{"compound": "CdHgSTe", "space_group": "P3m1", "method": "PBEsol+D3", "E_f [eV per atom]": -0.29}
{"compound": "magnesium sulfide (MgS)", "space_group": "F-43m", "method": "HSE06", "calculated min. direct gap [eV]": 4.571}
{"compound": "Ga4Sb3Bi", "space_group": "P-43m", "system": "+2.4% biaxial strain in the (001) plane, other dimensions held", "method": "PET-OMAD-S (machine-learned potential)", "strain energy [meV per atom]": 10.09, "half-trace of the in-plane stress tensor (compression negative) [GPa]": 2.189}
{"compound": "CuAgCl2 (copper silver chloride)", "space_group": "P-4m2", "system": "at 1 GPa", "method": "GFN1-xTB (tight binding)", "remark": "doubtful: it relaxed to a cell whose proportions differ from the given one's by over 8%; without LO-TO splitting", "maximum zone-center phonon frequency (no LO-TO splitting) [cm⁻¹]": 247}